First-principles data

crystal, symmetry, theory, electron DOS mass m_de [m_e], CB effective density of states at 300 K [cm⁻³], energy separation to the next conduction band [eV], m_h* [m_e], m_dh* [m_e], effective density of states for holes at T = 300 K [cm⁻³]
Ba₄OSe₃, "Pmm2, No. 25", r2SCAN+rVV10, 0.54, 9.9e+18, 0.89, 1.2, 1.6, 5e+19
Ba₃AsN, "P6₃/mmc, No. 194", r2SCAN+rVV10, 0.75, 1.6e+19, 0.00, 0.37, 0.38, 5.8e+18